Calculated properties

corundum (Al₂O₃), C interstitial, charge +3, spin 1/2, about C1 symmetry, nucleus: Al with 6 O at 1.83 to 2.05 Å, 2.36 Å from the atom with the most spin by hybrid DFT (HSE06) (remark: a lower, rearranged state exists) -> quadrupole coupling eQVzz/h of ²⁷Al 4.71 MHz, field-gradient asymmetry η 0.32, net spin on the atom (in its Voronoi cell) 0.004 electrons, net s spin on the atom (in its PAW sphere) -0.001 electrons, net p spin on the atom (in its PAW sphere) -0.003 electrons, net d spin on the atom (in its PAW sphere) 0.002 electrons